Relaxed structures from a DFT study of these cases:
- a Ge dangling bond (backed by three O) with added OH near the interface of GeO2 on Ge(001)
- a Ge dangling bond (backed by three O) near the interface of GeO2 on Ge(001)

They can include metastable forms and reference structures, such as a clean host or a free molecule. Learned potentials proposed many of the starting structures, and made any amorphous part.

A periodic cell (Ge124H6O64), relaxed in r2SCAN:
194
Lattice="11.3532 0 0 0 11.3532 0 0.4811 -0.3806 28.5721" pbc="T T T"
O 4.962 4.842 0.122
H 4.339 9.314 0.073
O 5.778 0.58 0.569
O 3.134 2.832 0.827
O 8.543 8.229 0.788
H 11.133 5.469 1.029
Ge 7.188 1.385 1.314
Ge 2.048 7.429 1.307
Ge 9.739 9.476 1.27
Ge 1.954 1.648 1.452
Ge 4.255 4.026 1.528
Ge 10.177 4.395 1.543
Ge 3.857 9.184 1.5
Ge 7.421 7.127 1.678
Ge 0.182 8.405 2.631
Ge 8.597 11.197 2.629
Ge 3.039 11.186 2.724
Ge 0.166 2.762 2.755
Ge 5.894 2.787 2.841
Ge 2.941 5.636 2.775
Ge 5.72 8.376 2.88
Ge 8.722 5.612 3.038
Ge 10.055 1.27 4.082
Ge 1.503 9.879 4.147
Ge 4.473 1.263 4.174
Ge 1.536 4.203 4.205
Ge 7.184 9.881 4.173
Ge 7.244 4.172 4.32
Ge 4.391 6.916 4.294
Ge 10.206 7.066 4.262
Ge 3.006 2.731 5.544
Ge 8.695 2.693 5.601
Ge 2.945 8.427 5.585
Ge 8.669 8.473 5.572
Ge 0.098 11.262 5.587
Ge 0.185 5.596 5.686
Ge 5.807 5.551 5.723
Ge 5.846 11.265 5.668
Ge 1.557 1.334 6.971
Ge 10.091 4.143 7.03
Ge 7.268 7.034 7.014
Ge 4.392 9.825 7.018
Ge 10.059 9.855 7.049
Ge 7.278 1.317 7.066
Ge 4.386 4.107 7.073
Ge 1.595 7.009 7.08
Ge 2.969 -0.089 8.398
Ge 0.171 2.736 8.44
Ge 8.663 5.586 8.413
Ge 5.832 8.421 8.443
Ge 8.67 -0.094 8.5
Ge 5.839 2.718 8.47
Ge 3 5.568 8.488
Ge 11.489 8.417 8.452
Ge 4.386 1.3 9.849
Ge 7.257 4.182 9.843
Ge 1.583 9.838 9.836
Ge 10.12 1.325 9.886
Ge 1.569 4.141 9.895
Ge 4.444 6.99 9.884
Ge 10.067 6.981 9.863
Ge 7.231 9.833 9.897
Ge 8.697 2.794 11.248
Ge 0.192 -0.122 11.277
Ge 5.767 -0.114 11.285
Ge 3.01 2.72 11.303
Ge 5.844 5.553 11.3
Ge 11.487 5.569 11.283
Ge 3.013 8.439 11.262
Ge 8.655 8.394 11.297
Ge 7.195 1.397 12.572
Ge 1.584 7.007 12.639
Ge 1.623 1.257 12.719
Ge 4.415 4.153 12.737
Ge 10.098 4.163 12.745
Ge 7.232 6.973 12.728
Ge 10.124 9.809 12.678
Ge 4.378 9.834 12.771
Ge 8.62 -0.036 13.878
Ge 5.844 2.723 14.143
Ge 11.568 2.687 14.081
Ge 2.962 5.602 14.089
Ge 5.78 8.369 14.149
Ge 11.579 8.386 14.124
Ge 8.677 5.605 14.163
Ge 2.988 -0.119 14.275
Ge 7.315 9.861 15.311
Ge 10.063 1.24 15.357
Ge 1.627 4.113 15.496
Ge 7.253 4.168 15.562
Ge 4.274 7.017 15.621
Ge 10.182 6.963 15.567
Ge 4.522 1.258 15.653
Ge 1.556 9.769 15.726
Ge 9.166 8.944 16.571
Ge 10.889 10.764 16.717
Ge 8.941 2.872 16.759
Ge 3.339 3.027 16.917
Ge 11.351 5.257 16.893
Ge 5.639 5.456 16.89
Ge 6.025 11.118 16.903
O 10.088 4.089 17.299
Ge 2.95 8.389 17.282
O 4.494 4.245 17.525
H 6.906 0.612 17.818
H 0.575 5.603 18.245
O 6.377 6.426 18.193
O 8.403 8.827 18.183
O 10.816 0.157 18.342
O 8.468 2.139 18.308
O 2.544 2.452 18.394
Ge 4.705 9.708 18.394
O 2.099 7.395 18.566
O 10.676 7.474 19.326
O 3.969 11.074 19.256
O 6.773 3.899 19.557
O 1.123 9.705 19.643
Ge 9.204 8.39 19.67
O 5.504 8.728 19.652
Ge 8.279 3.007 19.802
Ge 6.363 7.208 19.763
Ge 0.962 7.97 19.784
Ge 11.104 10.771 19.889
Ge 2.648 2.953 20.064
O 9.676 3.984 20.151
O 3.883 4.163 20.289
O 1.159 3.746 20.471
O 7.968 7.462 20.459
O 9.742 9.836 20.511
Ge 5.544 4.386 20.726
Ge 4.013 0.223 20.916
O 11.567 0.695 20.946
O 5.675 6.114 20.963
O 2.925 1.569 21.085
O 8.086 1.888 21.128
O 5.653 0.669 21.328
Ge 10.986 3.857 21.298
O 1.242 7.558 21.461
O 3.53 10.239 21.914
Ge 6.632 1.885 22.1
O 10.914 5.372 22.11
O 5.92 3.488 22.183
Ge 11.277 1.056 22.629
O 10.688 2.692 22.559
O 5.692 8.393 22.56
Ge 0.397 6.727 22.766
O 10.088 -0.069 23.193
Ge 4.466 9.507 23.187
O 10.355 7.553 23.492
O 3.386 2.864 23.649
O 1.328 0.953 23.659
O 7.098 1.496 23.721
O 7.675 6.38 23.698
Ge 6.092 7.147 23.754
O 4.63 6.139 23.943
O 1.65 6.321 23.927
H 3.889 3.573 24.068
O 3.25 8.66 24.116
O 5.127 10.824 24.129
Ge 2.078 2.221 24.604
Ge 9.21 6.741 24.575
Ge 3.168 6.971 24.551
Ge 6.659 0.097 24.656
O 8.006 10.328 24.683
Ge 9.69 10.836 24.832
O 0.915 3.495 24.863
O 10.095 5.317 25.08
O 6.011 8.22 25.154
O 10.588 9.47 25.413
O 2.757 1.515 26.048
H 9.956 1.582 26.023
Ge 11.25 4.357 25.971
O 8.689 7.602 26.024
O 10.13 0.625 26.053
O 6.451 0.693 26.285
O 3.1 6.738 26.285
Ge 7.053 8.014 26.526
O 1.698 10.148 26.49
O 10.296 3.118 26.785
Ge 11.523 9.395 26.876
Ge 2.626 0.132 27.09
O 0.464 7.686 27.062
O 0.932 5.065 27.197
O 6.322 6.643 27.314
O 4.194 10.785 27.439
Ge 1.785 6.601 27.462
O 6.885 9.465 27.484
Ge 5.932 10.957 27.539
O 8.079 4.426 27.666
Ge 9.311 3.307 28.243
O 10.719 9.913 28.348
O 1.766 0.609 28.535
O 8.552 1.741 28.538
Ge 6.89 5.45 28.467

A periodic cell (Ge124H6O64), relaxed in r2SCAN:
194
Lattice="11.3532 0 0 0 11.3532 0 0.4811 -0.3806 28.5721" pbc="T T T"
O 8.136 2.093 0.005
O 5.029 4.811 0.115
H 4.375 9.284 0.078
O 5.795 0.584 0.566
O 3.157 2.837 0.827
O 8.572 8.237 0.794
H 11.168 5.465 1.048
Ge 7.202 1.379 1.326
Ge 2.046 7.452 1.298
Ge 9.754 9.486 1.305
Ge 1.965 1.662 1.448
Ge 4.284 4.03 1.521
Ge 3.874 9.184 1.5
Ge 10.203 4.395 1.557
Ge 7.449 7.123 1.671
Ge 0.194 8.411 2.651
Ge 3.053 11.191 2.712
Ge 8.6 11.198 2.652
Ge 0.184 2.763 2.77
Ge 5.908 2.788 2.848
Ge 2.952 5.643 2.752
Ge 5.738 8.366 2.876
Ge 8.742 5.612 3.042
Ge 10.069 1.271 4.092
Ge 4.484 1.262 4.174
Ge 1.559 4.208 4.203
Ge 1.522 9.887 4.152
Ge 7.192 9.87 4.183
Ge 7.26 4.173 4.323
Ge 4.399 6.913 4.288
Ge 10.22 7.064 4.274
Ge 3.021 2.733 5.547
Ge 8.709 2.695 5.608
Ge 2.96 8.428 5.585
Ge 8.681 8.469 5.581
Ge 0.112 11.263 5.593
Ge 5.816 5.55 5.721
Ge 0.204 5.594 5.69
Ge 5.854 11.261 5.669
Ge 1.568 1.338 6.975
Ge 10.105 4.144 7.034
Ge 7.274 7.032 7.017
Ge 4.401 9.825 7.024
Ge 7.287 1.315 7.067
Ge 4.399 4.107 7.077
Ge 1.609 7.011 7.083
Ge 10.071 9.856 7.054
Ge 2.977 -0.088 8.401
Ge 0.181 2.737 8.445
Ge 8.671 5.586 8.415
Ge 5.841 8.421 8.448
Ge 8.679 -0.094 8.503
Ge 5.849 2.716 8.473
Ge 3.011 5.569 8.491
Ge 0.146 8.417 8.456
Ge 7.266 4.182 9.845
Ge 1.59 9.84 9.838
Ge 4.393 1.3 9.852
Ge 10.127 1.326 9.89
Ge 1.578 4.143 9.898
Ge 4.452 6.992 9.888
Ge 10.074 6.982 9.865
Ge 7.239 9.834 9.9
Ge 0.198 -0.122 11.28
Ge 5.774 -0.113 11.288
Ge 3.017 2.72 11.306
Ge 8.703 2.794 11.252
Ge 5.852 5.553 11.301
Ge 11.492 5.569 11.284
Ge 3.019 8.441 11.264
Ge 8.662 8.395 11.301
Ge 7.199 1.399 12.577
Ge 1.587 7.01 12.639
Ge 1.628 1.258 12.723
Ge 4.423 4.154 12.738
Ge 10.102 4.164 12.747
Ge 7.237 6.974 12.731
Ge 10.129 9.812 12.682
Ge 4.383 9.836 12.775
Ge 8.624 -0.034 13.882
Ge 5.849 2.724 14.15
Ge 11.569 2.686 14.084
Ge 2.964 5.603 14.083
Ge 11.583 8.386 14.126
Ge 8.68 5.605 14.165
Ge 5.782 8.369 14.152
Ge 2.992 -0.117 14.28
Ge 7.318 9.862 15.312
Ge 10.065 1.242 15.365
Ge 1.629 4.117 15.491
Ge 7.26 4.168 15.568
Ge 4.272 7.013 15.618
Ge 10.184 6.963 15.568
Ge 4.522 1.262 15.66
Ge 1.557 9.769 15.729
Ge 9.168 8.943 16.571
Ge 10.891 10.762 16.72
Ge 8.948 2.877 16.773
Ge 3.332 3.034 16.921
Ge 11.357 5.26 16.895
Ge 5.639 5.456 16.887
Ge 6.029 11.121 16.903
O 10.102 4.086 17.314
Ge 2.948 8.384 17.282
O 4.491 4.249 17.529
H 6.91 0.611 17.822
H 0.588 5.615 18.241
O 6.374 6.444 18.178
O 8.402 8.824 18.181
O 10.813 0.154 18.345
O 8.467 2.147 18.32
O 2.506 2.474 18.387
Ge 4.7 9.711 18.381
O 2.097 7.41 18.58
O 3.935 11.075 19.221
O 10.675 7.479 19.338
O 6.749 3.906 19.543
O 5.504 8.744 19.646
Ge 9.198 8.392 19.672
O 1.113 9.716 19.675
Ge 8.253 3.016 19.812
Ge 6.354 7.218 19.752
Ge 0.959 7.979 19.799
Ge 11.088 10.778 19.899
Ge 2.61 2.957 20.063
O 9.642 4.001 20.174
O 3.849 4.164 20.281
O 1.129 3.761 20.489
O 7.958 7.461 20.456
O 9.725 9.841 20.512
Ge 5.512 4.398 20.704
Ge 3.974 0.217 20.883
O 11.535 0.719 20.945
O 5.643 6.125 20.936
O 2.874 1.554 21.064
O 8.048 1.899 21.136
O 5.61 0.689 21.274
Ge 10.956 3.873 21.317
O 1.242 7.553 21.473
O 3.511 10.211 21.863
Ge 6.574 1.893 22.084
O 10.882 5.39 22.134
O 5.882 3.505 22.164
Ge 11.25 1.066 22.633
O 10.673 2.707 22.58
O 5.692 8.393 22.567
Ge 0.413 6.72 22.785
O 10.093 -0.099 23.171
Ge 4.434 9.494 23.155
O 3.386 2.839 23.594
O 10.421 7.557 23.591
O 1.277 0.963 23.702
O 6.989 1.506 23.711
O 7.694 6.4 23.713
Ge 6.105 7.16 23.769
O 4.653 6.132 23.947
O 1.68 6.27 23.914
H 3.922 3.535 23.995
O 3.223 8.633 24.076
O 5.043 10.825 24.105
Ge 3.182 6.952 24.542
Ge 6.581 0.093 24.634
Ge 2.097 2.229 24.591
Ge 9.228 6.727 24.606
O 7.896 10.281 24.561
Ge 9.522 10.927 24.788
O 0.967 3.53 24.873
O 10.056 5.27 25.133
O 5.997 8.211 25.18
O 10.518 9.713 25.509
O 9.232 0.961 25.77
O 2.799 1.528 26.029
H 9.91 1.629 25.976
Ge 11.275 4.351 25.987
O 8.718 7.642 26.024
O 6.346 0.668 26.264
O 3.107 6.752 26.281
Ge 7.072 8.015 26.529
O 1.687 10.208 26.479
O 10.434 3.053 26.843
Ge 11.523 9.448 26.89
O 0.463 7.733 26.951
Ge 2.646 0.164 27.095
O 0.919 5.117 27.207
O 6.381 6.614 27.302
Ge 1.772 6.654 27.439
O 6.894 9.462 27.493
O 4.174 10.774 27.513
Ge 5.921 10.942 27.549
O 8.152 4.398 27.655
Ge 9.37 3.273 28.251
O 10.776 9.934 28.399
O 1.761 0.671 28.516
Ge 6.955 5.422 28.453

A periodic cell (Ge124H6O64), relaxed in r2SCAN:
194
Lattice="11.3532 0 0 0 11.3532 0 0.4811 -0.3806 28.5721" pbc="T T T"
O 4.983 4.832 0.127
H 4.344 9.321 0.079
O 5.792 0.582 0.532
O 3.148 2.827 0.829
O 8.572 8.234 0.793
H 11.126 5.44 1.019
Ge 7.213 1.365 1.278
Ge 2.056 7.441 1.299
Ge 9.756 9.484 1.3
Ge 1.963 1.648 1.453
Ge 4.268 4.022 1.529
Ge 3.867 9.188 1.506
Ge 10.173 4.39 1.591
Ge 7.445 7.125 1.671
Ge 0.2 8.407 2.643
Ge 8.598 11.195 2.643
Ge 3.051 11.19 2.729
Ge 0.179 2.758 2.77
Ge 5.925 2.785 2.817
Ge 2.947 5.637 2.766
Ge 5.735 8.369 2.872
Ge 8.733 5.629 3.065
Ge 10.063 1.268 4.091
Ge 4.498 1.266 4.166
Ge 1.552 4.204 4.207
Ge 1.517 9.883 4.156
Ge 7.189 9.873 4.179
Ge 7.253 4.17 4.321
Ge 4.399 6.914 4.288
Ge 10.223 7.077 4.28
Ge 3.027 2.734 5.541
Ge 8.705 2.694 5.606
Ge 2.958 8.426 5.587
Ge 8.68 8.478 5.583
Ge 0.107 11.261 5.594
Ge 5.811 5.547 5.721
Ge 0.199 5.595 5.692
Ge 5.855 11.264 5.669
Ge 1.57 1.337 6.968
Ge 10.101 4.144 7.034
Ge 7.274 7.032 7.013
Ge 4.4 9.825 7.021
Ge 7.287 1.316 7.069
Ge 4.395 4.108 7.079
Ge 1.607 7.01 7.084
Ge 10.068 9.859 7.06
Ge 2.976 -0.089 8.399
Ge 0.181 2.736 8.44
Ge 8.669 5.586 8.414
Ge 5.84 8.42 8.444
Ge 8.677 -0.091 8.507
Ge 5.847 2.716 8.472
Ge 3.008 5.568 8.493
Ge 0.144 8.416 8.456
Ge 7.263 4.182 9.845
Ge 1.589 9.839 9.837
Ge 4.391 1.299 9.851
Ge 10.128 1.328 9.89
Ge 1.575 4.141 9.898
Ge 4.451 6.991 9.887
Ge 10.072 6.981 9.865
Ge 7.237 9.833 9.899
Ge 0.197 -0.123 11.279
Ge 5.771 -0.115 11.287
Ge 3.015 2.718 11.305
Ge 8.702 2.795 11.251
Ge 5.849 5.552 11.302
Ge 11.49 5.567 11.284
Ge 3.018 8.44 11.263
Ge 8.659 8.394 11.299
Ge 7.197 1.398 12.575
Ge 1.586 7.007 12.637
Ge 1.627 1.256 12.722
Ge 4.419 4.152 12.737
Ge 10.101 4.163 12.748
Ge 7.236 6.973 12.73
Ge 10.127 9.81 12.679
Ge 4.381 9.834 12.774
Ge 8.623 -0.035 13.879
Ge 5.844 2.721 14.149
Ge 11.569 2.685 14.082
Ge 2.962 5.6 14.084
Ge 11.581 8.384 14.123
Ge 8.679 5.605 14.165
Ge 5.78 8.367 14.152
Ge 2.99 -0.12 14.28
Ge 7.316 9.862 15.308
Ge 10.065 1.24 15.361
Ge 1.627 4.115 15.492
Ge 7.256 4.168 15.564
Ge 4.27 7.011 15.619
Ge 10.184 6.963 15.567
Ge 4.519 1.259 15.662
Ge 1.555 9.765 15.726
Ge 9.165 8.944 16.568
Ge 10.891 10.761 16.719
Ge 8.944 2.874 16.763
Ge 3.328 3.031 16.924
Ge 11.353 5.257 16.894
Ge 5.637 5.454 16.888
Ge 6.026 11.115 16.903
O 10.091 4.089 17.306
Ge 2.942 8.378 17.283
O 4.492 4.243 17.526
H 6.904 0.603 17.825
H 0.581 5.604 18.244
O 6.367 6.439 18.183
O 8.393 8.818 18.174
O 10.83 0.154 18.343
O 8.467 2.142 18.309
O 2.5 2.481 18.393
Ge 4.695 9.703 18.38
O 2.091 7.396 18.576
O 3.937 11.073 19.218
O 10.667 7.474 19.328
O 6.761 3.906 19.544
O 5.495 8.736 19.648
Ge 9.194 8.393 19.664
O 1.116 9.699 19.675
Ge 8.264 3.009 19.803
Ge 6.353 7.215 19.757
Ge 0.952 7.963 19.796
Ge 11.1 10.774 19.897
Ge 2.618 2.96 20.069
O 9.659 3.982 20.17
O 3.86 4.167 20.276
O 1.142 3.758 20.517
O 7.957 7.467 20.455
O 9.725 9.845 20.496
Ge 5.523 4.391 20.706
Ge 3.981 0.213 20.881
O 11.561 0.71 20.942
O 5.656 6.118 20.947
O 2.9 1.561 21.069
O 8.054 1.882 21.117
O 5.622 0.661 21.282
Ge 10.957 3.845 21.331
O 1.226 7.525 21.468
O 3.511 10.211 21.862
Ge 6.587 1.878 22.072
O 5.889 3.486 22.16
O 10.874 5.356 22.161
Ge 11.265 1.037 22.636
O 10.652 2.665 22.576
O 5.691 8.391 22.564
Ge 0.4 6.699 22.789
O 10.158 -0.198 23.132
Ge 4.432 9.49 23.151
O 3.38 2.851 23.613
O 10.403 7.535 23.589
O 1.308 0.959 23.681
O 7.018 1.478 23.693
O 7.684 6.381 23.706
Ge 6.099 7.148 23.758
O 4.641 6.129 23.936
O 1.672 6.274 23.922
H 3.891 3.567 24.011
O 3.216 8.635 24.068
O 5.048 10.812 24.117
Ge 3.176 6.955 24.539
O 7.913 10.235 24.507
Ge 6.606 0.056 24.598
Ge 2.078 2.238 24.596
Ge 9.217 6.696 24.608
Ge 9.554 10.846 24.733
O 0.949 3.536 24.868
O 10.051 5.256 25.15
O 5.992 8.198 25.173
O 9.576 1.032 25.533
O 10.464 9.624 25.545
O 2.781 1.547 26.042
Ge 11.269 4.333 26.01
O 8.695 7.589 26.035
O 6.486 0.62 26.25
O 3.12 6.785 26.281
O 1.658 10.228 26.439
H 9.311 1.032 26.462
Ge 7.055 7.983 26.528
O 10.462 3.094 26.938
Ge 11.523 9.443 26.9
O 0.476 7.737 27.021
Ge 2.643 0.159 27.072
O 0.96 5.116 27.19
O 6.345 6.6 27.31
Ge 1.796 6.646 27.445
O 4.194 10.768 27.412
O 6.896 9.434 27.492
Ge 5.934 10.92 27.518
O 8.095 4.361 27.679
Ge 9.354 3.283 28.278
O 10.754 9.954 28.394
O 1.788 0.608 28.53
O 8.636 1.665 28.493
Ge 6.924 5.418 28.466

A periodic cell (Ge124H6O64), relaxed in r2SCAN:
194
Lattice="11.3532 0 0 0 11.3532 0 0.4811 -0.3806 28.5721" pbc="T T T"
O 5.006 4.849 0.146
H 4.307 9.333 0.073
O 5.771 0.58 0.558
O 3.16 2.847 0.845
O 8.604 8.251 0.804
H 11.136 5.447 1.041
Ge 7.183 1.363 1.321
Ge 2.009 7.465 1.302
Ge 1.966 1.665 1.444
Ge 9.784 9.478 1.384
Ge 4.273 4.047 1.545
Ge 3.845 9.195 1.506
Ge 10.181 4.395 1.598
Ge 7.456 7.146 1.668
Ge 0.19 8.395 2.722
Ge 3.033 11.197 2.729
Ge 8.585 11.201 2.671
Ge 0.177 2.757 2.778
Ge 2.928 5.655 2.762
Ge 5.904 2.791 2.85
Ge 5.727 8.379 2.866
Ge 8.725 5.631 3.066
Ge 10.057 1.275 4.107
Ge 4.476 1.267 4.183
Ge 1.547 4.209 4.215
Ge 1.517 9.894 4.184
Ge 7.176 9.872 4.196
Ge 7.248 4.178 4.334
Ge 4.388 6.926 4.287
Ge 10.207 7.054 4.322
Ge 3.013 2.739 5.557
Ge 8.7 2.703 5.622
Ge 2.959 8.436 5.605
Ge 8.665 8.475 5.603
Ge 0.098 11.269 5.614
Ge 0.194 5.582 5.72
Ge 5.799 5.557 5.726
Ge 5.842 11.266 5.683
Ge 1.557 1.346 6.988
Ge 7.257 7.036 7.031
Ge 4.393 9.832 7.044
Ge 7.276 1.322 7.079
Ge 4.386 4.116 7.088
Ge 10.092 4.142 7.061
Ge 1.6 7.015 7.096
Ge 10.056 9.862 7.072
Ge 2.965 -0.08 8.416
Ge 8.657 5.592 8.43
Ge 8.666 -0.085 8.518
Ge 0.171 2.738 8.466
Ge 5.837 2.725 8.484
Ge 3.001 5.575 8.506
Ge 5.83 8.427 8.466
Ge 11.488 8.422 8.468
Ge 4.381 1.31 9.865
Ge 10.115 1.331 9.908
Ge 1.567 4.15 9.913
Ge 7.252 4.189 9.86
Ge 4.44 6.998 9.904
Ge 10.061 6.99 9.878
Ge 1.577 9.847 9.851
Ge 7.228 9.842 9.916
Ge 5.762 -0.103 11.3
Ge 11.538 -0.117 11.297
Ge 3.005 2.728 11.322
Ge 8.691 2.802 11.266
Ge 5.839 5.561 11.317
Ge 11.48 5.576 11.296
Ge 3.006 8.449 11.276
Ge 8.651 8.403 11.316
Ge 7.185 1.41 12.591
Ge 1.573 7.018 12.648
Ge 1.614 1.266 12.737
Ge 7.227 6.981 12.746
Ge 10.116 9.819 12.699
Ge 4.409 4.164 12.754
Ge 10.091 4.172 12.76
Ge 4.371 9.845 12.784
Ge 8.61 -0.022 13.897
Ge 11.556 2.696 14.098
Ge 2.95 5.614 14.096
Ge 11.57 8.39 14.137
Ge 5.836 2.736 14.165
Ge 8.671 5.612 14.18
Ge 5.77 8.38 14.161
Ge 2.98 -0.109 14.29
Ge 7.3 9.876 15.324
Ge 10.05 1.253 15.381
Ge 1.613 4.13 15.504
Ge 7.251 4.177 15.584
Ge 4.26 7.028 15.627
Ge 10.172 6.973 15.584
Ge 4.505 1.275 15.67
Ge 1.547 9.773 15.734
Ge 9.155 8.959 16.576
Ge 10.886 10.772 16.725
Ge 8.932 2.882 16.797
Ge 6.009 -0.216 16.915
Ge 3.317 3.047 16.931
Ge 11.341 5.267 16.913
Ge 5.629 5.475 16.893
O 10.084 4.097 17.329
Ge 2.935 8.392 17.294
O 4.489 4.256 17.525
H 6.892 0.627 17.832
O 6.348 6.48 18.181
O 8.385 8.838 18.182
O 10.843 0.166 18.346
H 0.576 5.61 18.261
O 8.458 2.162 18.351
O 2.491 2.496 18.401
Ge 4.674 9.738 18.398
O 2.084 7.392 18.573
O 3.912 -0.256 19.249
O 10.653 7.482 19.334
O 6.754 3.954 19.547
Ge 9.191 8.418 19.671
O 5.498 8.784 19.657
O 1.122 9.691 19.667
Ge 8.246 3.046 19.836
Ge 6.346 7.258 19.754
Ge 0.944 7.958 19.794
Ge 11.122 10.783 19.899
Ge 2.608 2.996 20.072
O 9.646 4.013 20.207
O 3.835 4.224 20.246
O 1.127 3.788 20.517
O 7.948 7.498 20.463
O 9.733 9.87 20.493
Ge 5.495 4.448 20.687
Ge 3.972 0.247 20.909
O 11.62 0.714 20.931
O 5.629 6.171 20.937
O 2.92 1.619 21.093
O 8.019 1.942 21.168
O 5.613 0.699 21.307
Ge 10.953 3.844 21.355
O 1.217 7.515 21.465
O 3.502 10.255 21.908
Ge 6.534 1.951 22.096
O 5.839 3.558 22.149
O 10.877 5.338 22.227
Ge 11.339 1.017 22.637
O 10.666 2.625 22.565
O 5.681 8.428 22.58
Ge 0.415 6.698 22.804
O 10.399 10.987 23.13
Ge 4.433 9.529 23.19
O 3.39 2.994 23.61
O 1.404 1.021 23.657
O 6.885 1.617 23.749
O 7.698 6.423 23.698
O 10.45 7.548 23.651
Ge 6.116 7.194 23.772
O 1.709 6.274 23.909
H 3.937 3.665 24.035
O 4.672 6.164 23.977
O 3.234 8.657 24.12
O 5.058 10.841 24.16
O 7.961 10.399 24.412
Ge 6.606 0.141 24.612
Ge 2.128 2.307 24.59
Ge 9.223 6.703 24.616
Ge 3.189 6.968 24.561
Ge 9.598 10.992 24.685
O 0.944 3.549 24.904
O 9.609 1.332 25.055
O 9.987 5.219 25.153
O 6.051 8.258 25.178
H 9.868 1.672 25.929
O 10.241 9.925 25.878
O 2.862 1.611 26.02
Ge 11.225 4.333 26.012
O 8.731 7.616 26.039
O 6.521 0.636 26.286
O 3.096 6.732 26.297
O 1.625 10.353 26.373
Ge 7.092 8.005 26.542
O 0.499 7.823 26.831
O 10.426 3.038 26.916
Ge 11.544 9.535 26.942
Ge 2.677 0.219 27.041
O 0.829 5.18 27.217
O 6.379 6.597 27.282
Ge 1.727 6.694 27.419
O 4.202 10.778 27.391
O 6.902 9.435 27.53
Ge 5.946 10.926 27.532
O 8.118 4.363 27.693
Ge 9.348 3.261 28.303
O 1.812 0.678 28.491
Ge 6.944 5.432 28.463
O 8.618 1.67 28.56
O 11.014 9.91 28.568
